Simulation summary

- trigonal CsNaMoCl6 (cesium sodium molybdenum chloride) (P312): r²SCAN+rVV10 (remark: doubtful: it includes the strain energy of another functional's geometry) E_f -1.65 eV/atom
- rhombohedral InGa5BAs7 (R3m): PET-OMAD-S+D3(BJ) (machine-learned potential) E_f -0.10 eV/atom
- orthorhombic CrAu5 intermetallic (Cmmm): HSE06 E_f -0.09 eV/atom
- hexagonal Sc3RuAl3Sn2 intermetallic (P-62m): OFR2 (remark: doubtful: it includes the strain energy of another functional's geometry) E_f -0.66 eV/atom